With r2SCAN, we obtain for the Ti interstitial in α-CaF2 a Bader charge of the Ti atom (defect charge +2) of 1.63 e, a Bader charge of the Ti atom (defect charge +1) of 1.20 e and a Bader charge of the Ti atom (defect charge 0) of 0.88 e.